DFT results

compound; space group; theory; result
MnFeB; C2/m; r²SCAN; bulk modulus 181 GPa
BaAu2S2; I41/amd; r²SCAN; bulk modulus 39 GPa
PbSnSe3; Pnma; r2SCAN+rVV10; volume 26 Å³/atom
LiMn2O3; C2/m; r2SCAN+U; "largest atomic moment 3.85 μB; magnetisation 0.00 T; size of the spin polarisation at Fermi level 0.00 %; lead of parallel spins over the best other order -35 meV per magnetic atom"
TiIn2Sn; P-62m; r²SCAN; "density 7.30 g/cm³; energy above competing phases 42 meV/atom; cohesive energy 3.36 eV/atom; states at Fermi level 0.45 per eV per atom"
Cu3AsS4; I-42m; HSEsol; net moment 0.0 μB/atom
Cu3PtO4; Pmna; r2SCAN+U+rVV10; density 8.35 g/cm³
B2As; Fddd; diffusion Monte Carlo on cohesion (with LDA's fixed nodes, against r2SCAN+rVV10); correction by diffusion Monte Carlo to the cohesive energy -0.23 eV per atom